[HSE06] GeSe3Tl2 in P-1, selenium-on-germanium antisite defect (Se_Ge): charge-state transition level (2+/0) referenced to the VBM = 0.55 eV, charge-state transition level (2+/0) under the CBM = 1.05 eV, charge-state transition level (0/-) referenced to the VBM = 0.79 eV, charge-state transition level (0/-) under the CBM = 0.80 eV, charge-state transition level (-/2-) referenced to the VBM = 0.81 eV, charge-state transition level (-/2-) under the CBM = 0.79 eV
[r2SCAN] CeRu2Si2 in I4/mmm, (001)-oriented surface, terminated by a half layer of Ce, with Si beneath: E_vac − E_F = 2.1 eV